DFT results

When the reaction O-H* + SiMe2(C2H4CF3)(NMe2) → O-SiMe2(C2H4CF3)* + HNMe2 (SiMe2(C2H4CF3)(NMe2) = (dimethylamino)dimethyl(3,3,3-trifluoropropyl)silane) on methylated amorphous SiO<sub>2</sub> with 2.8 Si-CH<sub>3</sub>/nm² and 1.4 OH/nm² (model of SiOCH) (surface cell area 1.45 nm², p = 10 Pa) is calculated with transition-state theory on ωB97M-V//r2SCAN+rVV10 (remark: r2SCAN+rVV10 missed its lab check on sticking probabilities; one patch of a glass that a learned potential made; the slab may have a lower form), the Arrhenius E<sub>a</sub> of the reaction from the adsorbed state at 250 °C is 0.50 eV, the common logarithm of the forward reaction rate coefficient (per second, from the adsorbed state) at 250 °C is 6.5, the base-10 logarithm of the reverse rate coefficient in s⁻¹ at 250 °C is -1.4 and the decadic logarithm of the reaction probability per incident molecule at 250 °C is -4.5. When the reaction [C8H17O3P]H* + RuO4 → [C8H17O3P]ORuO2(OH)* at a full inhibitor layer of octylphosphonic acid (bound by OctPO3H2 + NH2* → PC8H18O3* + NH3; 4.3 per nm²), less one molecule per cell, on a-Si<sub>3</sub>N<sub>4</sub> surface bearing 4.3 NH<sub>2</sub> groups and 4.3 NH groups per nm² (surface cell area 1.16 nm², p = 10 Pa) is calculated with transition-state theory on rev-vdW-DF2//r2SCAN+rVV10 (remark: not checked against measurements; an unconfirmed saddle; its edge-sharing tetrahedra may be unusually reactive; one patch of a glass that a learned potential made; the reference layer relaxed to a lower form; the slab has a lower form; with estimated vibrations), the Arrhenius E<sub>a</sub> of the reaction from the adsorbed state at 250 °C is 0.94 eV, the common logarithm of the forward reaction rate coefficient (per second, from the adsorbed state) at 250 °C is 2.8, the base-10 logarithm of the reverse rate coefficient in s⁻¹ at 250 °C is -3.3 and the decadic logarithm of the reaction probability per incident molecule at 250 °C is -10.8.